formula, symmetry, case, experiment, functional, remark, formation energy [eV/atom]
MgSnZnO3, P4mm, -, -, rev-vdW-DF2, -, -1.67
Ba₂AlSbO₆, "P4/mmm, #123", -, -, DFT (PBE), doubtful: it includes the strain energy of another functional's geometry, -2.40
TaVP2, C2, -, -, r2SCAN meta-GGA, -, -0.91
RuAl, "P6̄m2, #187", -, RuAl (Pm-3m): formation enthalpy -120 kJ/mol, SevenNet-l3i5 (machine-learned potential), -, -0.50
Nb₂O₅, "Pbam, #55", -, "Nb2O5 (high-temperature form, P2/m): formation enthalpy -454 kcal/mol (298 K)", DFT (PBE), doubtful: it includes the strain energy of another functional's geometry, -2.63
TiNbRu₄Al₂, "P4/mmm, #123", -, -, DFT (PBE), -, -0.69
HfCrO₅, "Pm, #6", -, -, DFT (PBE), doubtful, -2.22
MoSeTe, "P6̄m2, #187", -, -, PBE+D3(BJ), -, -0.46
Pb₃Tl₂O₅F₂, "I4/mmm, #139", -, -, SevenNet-l3i5 (machine-learned potential), -, -1.08
Gd₃TiCo, "C2/m, #12", -, -, PBE+U, -, 0.06
Hf₄Cr₂CN, "P3̄m1, #164", -, -, PW91, doubtful: it includes the strain energy of another functional's geometry, -0.44
In₃P₂Sb, "C222₁, #20", -, -, DFT (PBEsol), -, -0.13
IrNiSi2, Pmn21, -, -, r2SCAN meta-GGA, -, -0.64
Li4NbAu3O8, C2/m, -, -, SevenNet-l3i5 (machine-learned potential), -, -1.25
WMo₂TaTe₈, "Pm, #6", -, -, PBE+D3(BJ), -, -0.25
PbVCSn, P3m1, -, -, r2SCAN meta-GGA, doubtful: it includes the strain energy of another functional's geometry, 0.67
Ga4NP2As, R3m, -, -, DFT (PBE), -, -0.22
W2Mo2SeTe7, Pm, -, -, r2SCAN meta-GGA, doubtful: it includes the strain energy of another functional's geometry, -0.23
Mg₂SO, "P4/mmm, #123", -, -, r2SCAN meta-GGA, -, -1.96
CdZnTe2, P3m1, -, -, DFT (PBE), -, -0.44
TaSbO₅, "I4mm, #107", -, -, MS2, doubtful: it includes the strain energy of another functional's geometry, -2.02
ZrTa₂Nb₃N₆, "Cm, #8", -, -, vdW-DF-cx, doubtful: it includes the strain energy of another functional's geometry, -1.67
Zn₄SeTe₃, "R3m, #160", -, -, TPSS, doubtful: it includes the strain energy of another functional's geometry, -0.45
Cs4SnO4, C2/c, -, -, revPBE, doubtful: it includes the strain energy of another functional's geometry, -1.30
TiSiC₂, "P3m1, #156", -, -, PET-MAD-S 1.6 (machine-learned potential), -, -0.28
Ca₂SiCO₆, "R32, #155", -, -, r2SCAN+D3(BJ), doubtful: it includes the strain energy of another functional's geometry, -2.72
ScBiFe₂O₆, "R3, #146", in the ferromagnetic phase, -, DFT (PBEsol), -, -1.76
Ta3NbC4, Pm-3m, -, -, DFT (PBE), -, -0.64
PdCo₇, "Fmmm, #69", -, -, DFT (PBEsol), -, 0.06
Mn₂CrGaO₅, "P6₃/mmc, #194", -, -, PBE+U, -, -1.98
HfNbO₄, "I4₁/a, #88", -, -, LAK, doubtful: it includes the strain energy of another functional's geometry, -3.25
Y₆ScGaN₈, "C2/m, #12", -, -, DFT (PBE), doubtful: it includes the strain energy of another functional's geometry, -1.47